In3Ta2Sc (Cmmm, no. 65) by DFT (r2SCAN) => volumetric mass density 10.30 g/cc, mean nearest-neighbour distance 2.944 angstrom, a-axis length 4.298 angstrom, b lattice parameter 12.59 angstrom, lattice constant c 4.476 angstrom, Ta-site bond length averaged over the 12 nearest neighbours 3.045 angstrom